Calculated properties

O vacancy decorated with NH near the interface of amorphous Al2O3 on amorphous In3GaZn2O8, 0.4 angstroms inside the In3GaZn2O8 (amorphous) from interface 1; TASK (remark: one site in one model; the glass itself may hold the carrier; includes a wider rearrangement of the stack; the same calculation in HSE06 missed its lab check); (+3/0) charge transition level above the VBM of amorphous In3GaZn2O8: 0.46 eV